Calculated properties

formula & space group & case & functional & remark & result & experiment \\
\hline
GaMg₈ & I4/mmm & Si incorporated on the Ga sublattice, 1/8 substitution & PBEsol & - & density of states N(E) averaged over approximately EF ± 0.4 eV 0.389 states/eV per atom & - \\
Sc₆Sb₂As₃Te & C2/m & neutral Te-on-As antisite defect (site 1 of 2), vs. pure elements, 36 atoms/cell & vdW-DF2 & doubtful: it includes the strain energy of another functional's geometry & formation enthalpy 1.09 eV & - \\
In3Te & P4/mmm & (110) surface, 8.3 Å film & r2SCAN+SOC & - & calculated Eg 0.00 eV & - \\
GaRh₂V & I4/mmm & - & LDA & - & total magnetic moment per atom 0.00 μB/atom & - \\
1T-VS2 & P-3m1 & Fe substituting for V, 25% Fe & r2SCAN-L & doubtful & density of states N(E) averaged over approximately EF ± 0.4 eV 0.407 states/eV per atom; spin polarization around the Fermi energy 54.64 %; total magnetization of the cell 1.016 μB; max. atomic spin moment ms 0.756 μB & - \\
copper(II) orthovanadate (Cu₃V₂O₈) & - & thin (001)-oriented layer, thickness ≈ 12 Å & LDA+U & doubtful & max. atomic spin moment ms 0.705 μB & - \\
Bi₃Mn₂ & - & thin (0001)-oriented layer, thickness ≈ 9 Å & AM05 & - & density of states N(E) averaged over approximately EF ± 0.2 eV 0.777 states/eV per atom; spin polarization around the Fermi energy -12.14 %; max. atomic spin moment ms 4.149 μB & - \\
ZrFe₂O₅ & Cmcm & neutral O vacancy (next to 2 Fe and 2 Zr), 48-atom host supercell & PBEsol & doubtful: the moment doesn't fit the electron count, so bands are partly filled on this k-mesh & calculated largest spacing between adjacent energy levels near the Fermi level 0.294 eV; calculated energy separation between the highest filled and lowest empty states 0.000 eV & - \\
Ti₄O & Pmmm & neutral Ti vacancy (site 2 of 6), 30-atom host supercell & EV93 & doubtful: the average over energy may be far from the value at the Fermi level itself, and can even change the other way & density of states N(E) averaged over approximately EF ± 0.4 eV 0.809 states/eV per atom & - \\
GaPt₂Sc₂ & - & thin (100)-oriented layer, about 8 Å thick, orientation given in the ordered crystal's axes, with indium in place of the outermost gallium & optB88-vdW & - & calculated Eg 0.00 eV & - \\
brookite titanium(IV) oxide & Pbca & - & HSE06 & - & calculated Eg 3.86 eV & band gap 3.2 eV (brookite, approximate) \\
BaSrZn2 & R3m & neutral Zn vacancy (site 2 of 2), 28-atom cell, from the pure elements & PBEsol & - & formation enthalpy 0.87 eV & - \\